We ran r²SCAN+rVV10 on the band of the bend of OH bonded to Si (the higher in wavenumber of 2 such; one mode per cell) at the reacting site before the step O-H* + SiMe3Cl → O-SiMe3* + HCl on amorphous SiO2 with 4.1 OH per nm² (1.5 nm² cell) (remark: not checked against measurements; one small patch, and a learned potential made the glass) and found that its IR band intensity per simulation cell (electric field along the surface normal) is 8.9 km/mol.
When the band of the C-H stretch of CH2 bonded to C and N (the higher in wavenumber of 2 such; one mode per cell) at the reacting site after the step Hf(NEtMe)4 → Hf(NEtMe)3* + NEtMe* on p(2×2) asymmetric-dimer phase of bare Ge(100) (1.3 nm² cell) is calculated with DFT-PBEsol (remark: not checked against measurements; another conformer than in r2SCAN+rVV10; the product may have lower forms; rough, from few k-points), the infrared band strength per cell, summed over the two in-plane axes is 9.1 km/mol.
When the band of the rock of CH3 bonded to C (mixed with the bend of CH bonded to two C and Hf; the higher in wavenumber of 2 such; 2 modes per cell) at the reacting site after the step Si-H* + Hf(MeCp)2Me(OMe) → Si-Hf(MeCp)2(OMe)* + CH4 on H/Si(100)-(2×1) at 1 ML coverage (one H on each dimerized Si) (1.2 nm² cell) is calculated with DFT-PBEsol (remark: not checked against measurements; the product may have lower forms), the IR band intensity per simulation cell (electric field along the surface normal) is 6.6 km/mol.
When the band of the rock of CH3 bonded to C (mixed with the C-C stretch of CH3 bonded to C; 2 modes per cell) at the reacting site after the step N-H* + Ru(EtCp)(dmpd) → N-Ru(EtCp)* + Hdmpd (dmpd = 2,4-dimethylpentadienyl) on β-Si3N4(0001) with 6.0 NH2/nm² and 6.0 NH/nm² (1.5 nm² cell) is calculated with rev-vdW-DF2 (remark: not checked against measurements; the product may have lower forms), the IR band intensity per simulation cell (electric field along the surface normal) is 0.2 km/mol.
When the band of the Ga-C stretch of CH3 bonded to Ga (one mode per cell) at the reacting site after the step AlMe2* → AlMe* + Me* (earlier: AlMe3 monomer dissociates at its bond to Me) on clean amorphous InGaZnO4 surface (1.2 nm² cell) is calculated with rev-vdW-DF2 (remark: not checked against measurements; one small patch, and a learned potential made the glass; the product may have lower forms), the IR band intensity per simulation cell (electric field along the surface normal) is 3.3 km/mol.